DFT results

* CH3Cl on Mo(111): rev-vdW-DF2 (remark: this method missed its lab check on binding energies) G_ads (harmonic), 10 Pa, 200 °C 0.45 eV, G_ads (harmonic), 10 Pa, 300 °C 0.66 eV, G_ads (harmonic), 10 Pa, 400 °C 0.86 eV
* HF on a tetragonal MoSi2(110) surface terminated by both Mo and Si atoms: RPBE//rev-vdW-DF2 (remark: the same calculation in rev-vdW-DF2 missed its lab check on binding energies) G_ads (harmonic), 10 Pa, 200 °C 0.91 eV, G_ads (harmonic), 10 Pa, 300 °C 1.11 eV, G_ads (harmonic), 10 Pa, 400 °C 1.31 eV
* RuOF4 adsorbed on Ru(0001): rev-vdW-DF2 (remark: this method missed its lab check on binding energies) G_ads (harmonic), 10 Pa, 200 °C -3.28 eV, G_ads (harmonic), 10 Pa, 300 °C -3.00 eV, G_ads (harmonic), 10 Pa, 400 °C -2.74 eV